| Crystal | Symmetry | System | Theory | Remark | Result |
|---|---|---|---|---|---|
| MoP | P-6m2 | Li in solid solution, rich limits set by the pure elements or spontaneous vacancies, ignoring other compounds | PBEsol on r2SCAN geometries | the same calculation in r2SCAN missed its lab check; this route is in doubt | equilibrium activation energy for diffusion by the Mo vacancy mechanism, relative to its most stable site (Mo-rich limit) 6.37 eV; equilibrium activation energy for diffusion by the Mo vacancy mechanism, relative to its most stable site (P-rich limit) 4.84 eV |
| CMo | P-6m2 | Zn in solid solution, rich limits set by the pure elements or spontaneous vacancies, ignoring other compounds | RPBE on r2SCAN geometries | the same calculation in r2SCAN missed its lab check; this route is in doubt | equilibrium activation energy for diffusion by the Mo vacancy mechanism, relative to its most stable site (Mo-rich limit) 7.74 eV; equilibrium activation energy for diffusion by the Mo vacancy mechanism, relative to its most stable site (C-rich limit) 7.37 eV |